Calculated properties

Calculations on MgTiAuPt in F4̄3m, no. 216 with MACE-MPA-0 (machine-learned potential) yield an E_f of -0.7 eV/atom.
Calculations on Hf₅Cd in P4/mmm, no. 123 with hybrid DFT (HSE06) yield an E_f of 0.0 eV/atom.
With r2SCAN+D3(BJ)-ATM, we obtain for SrGa2S4 in I422 an E_f of -1.4 eV/atom.
Calculations on Sr₃BPO₃ in P6₃/mmc, no. 194 with PBEsol+D3(BJ) (remark: doubtful: it includes the strain energy of another functional's geometry) yield an E_f of -2.4 eV/atom.